Computed values

Calculations on rock-salt MgO with 2 Be for Mg in 16 formula units (one quasi-random cell, (111) film at +1% biaxial strain, space group P1) with HSE06 on r2SCAN+rVV10 geometries (remark: not checked against measurements) yield a calculated band-gap energy of 6.3 eV.
With DFT-r2SCAN, we obtain for t-phase ZrO2 (P42/nmc) with 6.25% Ga (cation-site basis) and 1.56% compensating O vacancies (O-site basis) (in-plane lattice fixed to the polar phase's (111) plane at +2% biaxial strain, most stable orientation of this phase, one Zr30Ga2O63 special quasirandom structure) (remark: not checked against measurements; the tetragonal cell is distorted, and is tetragonal only on average) a calculated band-gap energy (counting any defect levels) of 4.4 eV.